Calculated properties

DFT-r2SCAN predicts that a (100)-oriented slab of Ga4Ti2La (about 14 Å thick, orientation given in the ordered crystal's axes, with aluminum in place of the outermost gallium) has a near-Fermi-level density of states (DOS, window half-width ≈ 0.2 eV) of 1.003 states/eV per atom.
DFT-PBEsol gives the (010) face of GaAgSr2 (space group Amm2) (film 9.1 angstroms in thickness) (remark: doubtful) a near-Fermi-level density of states (DOS, window half-width ≈ 0.2 eV) of 0.855 states/eV per atom.
DFT-r2SCAN gives a (10-10)-oriented slab of AlPdGd (thickness ≈ 12 Å, Lu substituted for the outermost Gd) a near-Fermi-level density of states (DOS, window half-width ≈ 0.2 eV) of 0.629 states/eV per atom, a spin polarisation in the vicinity of the Fermi level of 12.32 % and a largest local magnetic moment (spin contribution) of 7.158 Bohr magnetons.
DFT-r2SCAN predicts that a (100)-oriented slab of AlGa3Zr3 (about 10 Å thick, orientation given in the ordered crystal's axes, with germanium in place of the outermost aluminum) has a near-Fermi-level density of states (DOS, window half-width ≈ 0.2 eV) of 0.386 states/eV per atom.
DFT-r2SCAN gives Zr2HfN (space group Immm) a near-Fermi-level density of states (DOS, window half-width ≈ 0.2 eV) of 0.476 states/eV per atom and a Fermi-surface average of vF of 4.066 10⁵ m/s.
DFT-PBEsol gives a (001)-oriented slab of Cu2NiTi (~10 Å thick ({001} of the parent tetragonal lattice), outermost Cu replaced by Al) a near-Fermi-level density of states (DOS, window half-width ≈ 0.2 eV) of 0.468 states/eV per atom.
DFT-PBEsol predicts that VGe2 (space group P6222) has a near-Fermi-level density of states (DOS, window half-width ≈ 0.2 eV) of 0.638 states/eV per atom.
HSE12 predicts that the (11-20) face of Al3Pd4Ti (space group R-3m) (film 6.5 angstroms in thickness) has a near-Fermi-level density of states (DOS, window half-width ≈ 0.2 eV) of 0.345 states/eV per atom.
TASK predicts that a (10-10)-oriented slab of CdO (thickness ≈ 13 Å, Te substituted for the outermost O) has a near-Fermi-level density of states (DOS, window half-width ≈ 0.2 eV) of 0.110 states/eV per atom.
HSE12 gives the (111) surface of Sc6Sn2N (space group Fm-3m) (10.3 Å film) a near-Fermi-level density of states (DOS, window half-width ≈ 0.2 eV) of 0.734 states/eV per atom.
vdW-DF2 gives RuNb2 (space group P-3m1) a near-Fermi-level density of states (DOS, window half-width ≈ 0.2 eV) of 0.528 states/eV per atom.
DFT-PBEsol predicts that the (010) face of Ag5Au6Ge (space group C2/m) (film 13.0 angstroms in thickness) has a near-Fermi-level density of states (DOS, window half-width ≈ 0.2 eV) of 0.281 states/eV per atom.
optB88-vdW gives AlRu3Ta2 (space group P4/mmm) a near-Fermi-level density of states (DOS, window half-width ≈ 0.2 eV) of 0.810 states/eV per atom.
DFT-HSE06 gives ZrNiSi (space group Imm2) a near-Fermi-level density of states (DOS, window half-width ≈ 0.2 eV) of 0.491 states/eV per atom.
HSEsol gives the (0001) surface of Cu3Si (space group P63/mmc) (8.1 Å film) a near-Fermi-level density of states (DOS, window half-width ≈ 0.2 eV) of 0.196 states/eV per atom.
DFT-r2SCAN predicts that the (110) face of MnCrVTi (space group P4mm) (film 4.1 angstroms in thickness) (remark: doubtful: the cells may be in different spin or electronic states, so their differences needn't come from the stated change) has a near-Fermi-level density of states (DOS, window half-width ≈ 0.2 eV) of 1.272 states/eV per atom.